MgTiZn in P4/nmm | r²SCAN | net magnetic moment 0.0 μB/atom
Ni5AsSe2 in I4/mmm | r2SCAN+rVV10 | net magnetic moment 0.1 μB/atom
LaBi2Cu2O4S2 in I4/mmm | r2SCAN+rVV10 | net magnetic moment 0.0 μB/atom
Ti6Ir5Pt in C2/m | r²SCAN | net magnetic moment 0.0 μB/atom
HgCr2Se3S in Imm2 | r²SCAN | net magnetic moment 0.9 μB/atom
Sr2(CO3)2Cl in C2/m | r²SCAN | net magnetic moment 0.1 μB/atom
Y10RuCd3 in P63/mmc | r²SCAN | net magnetic moment 0.1 μB/atom
PdCrO4 in I41md | r²SCAN | net magnetic moment 0.3 μB/atom
Bi2MnF12 in P1 | r2SCAN+U | net magnetic moment 0.2 μB/atom
TaMn2Pd9 in P4/mmm | r²SCAN | net magnetic moment 0.0 μB/atom
Sc5FeZn4 in P4/mmm | r²SCAN | net magnetic moment 0.0 μB/atom
Y12Ni6Ge in Im-3 | r²SCAN | net magnetic moment 0.1 μB/atom